Calculated properties

According to HSE06, tetragonal BeCdSn2As4 in No. 121 has a calculated least direct gap of 0.67 eV.
At the LDA level, the monoclinic La2TbAu2As4 (201) surface in No. 12 shows a surface energy of 0.68 J/m2.
According to r2SCAN+rVV10, monoclinic tetraarsenic trisulfide in No. 11 has a net magnetic moment of 0.00 μB/atom.
At the r2SCAN level, orthorhombic ordered GaSb0.125As0.875 in No. 31 shows a density of 5.32 g/cm³, an energy above competing phases of 25 meV/atom and a cohesive energy of 3.22 eV/atom.